Simulation summary

NbSe4Ti (space group Pmn21, #31); r²SCAN; formation energy: -0.99 eV per atom
HfGeO4 (hafnium germanate) (space group I41/a, #88); PW91 (remark: doubtful: it includes the strain energy of another functional's geometry); formation energy: -2.66 eV per atom
CO6Si2 (space group C2, #5); PBE (remark: doubtful: it includes the strain energy of another functional's geometry); formation energy: -2.04 eV per atom
LaScSi (space group I4/mmm, #139); PET-OMAD-S (machine-learned potential); formation energy: -0.61 eV per atom
Ge3Si5Ta2W2 (space group Pm, #6); SevenNet-0 (machine-learned potential); formation energy: -0.26 eV per atom
As3Ga7P4 (space group R3m, #160); PET-OMat-S (machine-learned potential); formation energy: -0.37 eV per atom
LiPd2Sn (space group Fm-3m, #225); r²SCAN+rVV10; formation energy: -0.66 eV per atom
ScInN2 (space group R3m); PBE; formation energy: -0.75 eV per atom
BaCdO3Sr (space group Imm2, #44); PBEsol; formation energy: -2.08 eV per atom
CrO6ScSr3 (space group R-3c, #167); PBE+U; formation energy: -3.19 eV per atom
Co4TiW (space group F-43m, #216); PET-OMat-S (machine-learned potential); formation energy: -0.13 eV per atom
PbSSnTe (space group R3m, #160); PET-OMAD-S (machine-learned potential); formation energy: -0.40 eV per atom